DFT results

At the GW (G₀W₀@PBE) level, ordered In0.25Al0.75N (space group Pm, #6) shows a theoretical energy band gap of 3.54 eV.